Calculated properties

1. gas-phase reaction CuCp(NH3) → CuCp + NH3: ωB97M(2)//PBE0-D3(BJ) (remark: this method missed its lab check) bond-breaking enthalpy at 298 K 159.6 kJ mol⁻¹
2. gas-phase reaction TiCl3(SMe) → TiCl3 + SMe: ωB97M(2)//PBE0-D3(BJ) (remark: not checked against measurements) bond-breaking enthalpy at 298 K 268.6 kJ mol⁻¹
3. gas-phase reaction Si(NMe2)3(OiPr) → Si(NMe2)3 + OiPr: CCSD(T)//PBE0-D3(BJ) (remark: not checked against measurements) bond-breaking enthalpy at 298 K 521.7 kJ mol⁻¹
4. gas-phase reaction YCp3(SMe2) → YCp3 + Me2S: PBE0-D3(BJ) (remark: not checked against measurements) bond-breaking enthalpy at 298 K 64.1 kJ mol⁻¹, entropy of reaction at 298 K and 1 bar 160 J/(mol K)
5. gas-phase reaction TaHCl4 → TaCl4 + H: ωB97M-V//PBE0-D3(BJ) (remark: not checked against measurements) bond-breaking enthalpy at 298 K 237.1 kJ mol⁻¹, reaction Gibbs energy, Δ<sub>r</sub>G, at T = 298 K and p = 1 bar 203 kJ mol⁻¹, reaction Gibbs energy, Δ<sub>r</sub>G, at T = 500 K and p = 1 bar 179 kJ mol⁻¹, reaction Gibbs energy, Δ<sub>r</sub>G, at T = 700 K and p = 1 bar 156 kJ mol⁻¹
6. the gas-phase reaction GaMe2(iPr-amd) → GaMe2 + iPr-amd, iPr-amd: N,N'-diisopropylacetamidinato: ωB97M(2)//PBE0-D3(BJ) (remark: not checked against measurements) bond-breaking enthalpy at 298 K 425.7 kJ mol⁻¹
7. the gas-phase reaction Cu(acac)(NH3) → Cu(acac) + NH3, acac: acetylacetonato: r2SCAN-D4//PBE0-D3(BJ) (remark: this method missed its lab check) bond-breaking enthalpy at 298 K 126.0 kJ mol⁻¹
8. gas-phase reaction Ni(guan)2 → Ni(guan) + guan, guan: N,N'-diisopropyl-2-dimethylamidoguanidinato: r2SCAN-D4//PBE0-D3(BJ) (remark: not checked against measurements; a ground state's spin is unsure) bond-breaking enthalpy at 298 K 367.2 kJ mol⁻¹
9. the gas-phase reaction Si(NMe2)3(dmp) → Si(NMe2)3 + dmp, dmp: 3-dimethylaminopropyl: CCSD(T)//PBE0-D3(BJ) (remark: not checked against measurements) bond-breaking enthalpy at 298 K 375.8 kJ mol⁻¹
10. gas-phase reaction As(SiH3)3 → As(SiH3)2 + SiH3: r2SCAN-D4//PBE0-D3(BJ) bond-breaking enthalpy at 298 K 266.0 kJ mol⁻¹
11. gas-phase reaction Hf(NMe2)2(OiPr)2 → Hf(NMe2)(OiPr)2 + NMe2: ωB97M(2)//PBE0-D3(BJ) (remark: not checked against measurements) bond-breaking enthalpy at 298 K 383.0 kJ mol⁻¹
12. gas-phase reaction TeH(NHtBu) → TeH + NHtBu: CCSD(T)//PBE0-D3(BJ) (remark: not checked against measurements; spin-orbit coupling is treated only roughly) bond-breaking enthalpy at 298 K 196.1 kJ mol⁻¹
13. gas-phase reaction SeH(CF3) → SeH + CF3: ωB97M-V//PBE0-D3(BJ) bond-breaking enthalpy at 298 K 268.8 kJ mol⁻¹, reaction Gibbs energy, Δ<sub>r</sub>G, at T = 298 K and p = 1 bar 224 kJ mol⁻¹, reaction Gibbs energy, Δ<sub>r</sub>G, at T = 500 K and p = 1 bar 195 kJ mol⁻¹, reaction Gibbs energy, Δ<sub>r</sub>G, at T = 700 K and p = 1 bar 165 kJ mol⁻¹
14. gas-phase reaction Sc(SH)3 → Sc(SH)2 + SH: PBE0-D3(BJ) (remark: not checked against measurements) bond-breaking enthalpy at 298 K 380.6 kJ mol⁻¹, entropy of reaction at 298 K and 1 bar 154 J/(mol K)
15. gas-phase reaction YCl3(OMe2) → YCl3 + Me2O: CCSD(T)//PBE0-D3(BJ) (remark: not checked against measurements) bond-breaking enthalpy at 298 K 142.5 kJ mol⁻¹
16. the gas-phase reaction Zr(NEt2)4 → Zr(NEt2)3 + NEt2: r2SCAN-D4//PBE0-D3(BJ) (remark: not checked against measurements) bond-breaking enthalpy at 298 K 336.9 kJ mol⁻¹